DFT results

## amorphous InGaZnO₄ cooled from the melt at 270 K/ps, O atom (bonded to 2 In and 1 Ga; 2.35 Å from the defect) at an O vacancy (charge 0; the missing O was bonded to 1 In, 1 Ga and 2 Zn; nearest metals In at 1.6 Å, Zn at 1.8 Å, Ga at 2.3 Å, Zn at 2.8 Å and Ga at 3.4 Å)
r2SCAN results
remark: such values missed their lab check; a learned potential made the glass
¹⁷O quadrupole coupling C_Q (eQV_zz/h): 6.57 MHz
EFG tensor asymmetry: 0.71